First-principles data

Formula & Symmetry & System & Theory & Remark & Energy relative to the P-6m2 structure [meV/atom] \\
\hline
AlInN2 & P-4m2 & - & r²SCAN & - & -318.4 \\
wurtzite AlN & - & - & PET-MAD-S 1.6 (machine-learned potential) & doubtful: it includes the strain energy of another functional's geometry & -502.9 \\
δ-GaSe & P6_3mc & - & LDA & doubtful: it includes the strain energy of another functional's geometry & 0.21 \\
γ-AlTi & P4/mmm & - & MACE-MPA-0 (machine-learned potential) & - & -152.2 \\
TaTi & R-3m & - & PW91 & doubtful: it includes the strain energy of another functional's geometry & -8.81 \\
BN & P-6m2 & starting from the WC-type structure & r²SCAN & doubtful: it includes the strain energy of another functional's geometry & 2784 \\
AlScN2 & I-42d & - & PET-MAD-S 1.6+D3(BJ) (machine-learned potential) & - & -16.74 \\
InSe & F-43m & - & LDA & doubtful: it includes the strain energy of another functional's geometry & 279.1 \\
ScGaN2 & P3m1 & - & GGA-PBEsol & - & -45.99 \\
NbMoN2 & P4/mmm & - & PW91 & doubtful: it includes the strain energy of another functional's geometry & 86.50 \\
CsCl-type CuTi & - & starting from the CsCl-type structure & GGA-PBEsol & doubtful: it includes the strain energy of another functional's geometry & -130.4 \\
GaS & P63/mmc & started as NiAs type & MS2 & doubtful: it includes the strain energy of another functional's geometry & 308.6 \\
3C-SiC & F-43m & - & LDA & doubtful: it includes the strain energy of another functional's geometry & -572.6 \\
InS & C2/m & - & SCAN & doubtful: it includes the strain energy of another functional's geometry & 20.11 \\
orthorhombic BeSiN2 & Pna21 & - & PET-OMat-S (machine-learned potential) & - & -1114 \\
TiZrN2 & R-3m & - & LDA & doubtful: it includes the strain energy of another functional's geometry & -86.37 \\
InGaSe2 & P4/ncc & - & r2SCAN+rVV10 & doubtful: it includes the strain energy of another functional's geometry & 22.56 \\